DFT results

We ran r2SCAN meta-GGA on a neutral O vacancy (site 3 of 3) in Sr2AlBiO6 (space group P21/c) (40-atom cell) (remark: doubtful) and found that its computed largest energy gap near the Fermi level is 1.393 eV.